Simulation summary

1. HgCdSeS (space group R3m), (02-21) surface: DFT (r2SCAN) surface energy 0.37 J/m²
2. Fe7Co4Ga (space group P-1), (101) surface: DFT (r2SCAN) surface energy 2.42 J/m²
3. Pd2Au3In3 (space group Pbam), (041) surface: r²SCAN+rVV10 surface energy 1.04 J/m²
4. orthorhombic CaBi2Nb2O9(110) slab: r²SCAN+rVV10 (remark: perhaps lowered by a distortion) surface energy 1.17 J/m²